Calculated properties

Calculations on Mo4WAl (C2/m) with DFT-HSE06 yield a volume of 15 Å³/atom.
With vdW-DF3-opt2, we obtain for a neutral Si-on-Ge antisite defect (4-fold site) in GeSiC3 (Cm) (30-atom supercell, referenced to the pure elements) (remark: doubtful: it includes the strain energy of another functional's geometry) a defect formation energy of -0.9 eV.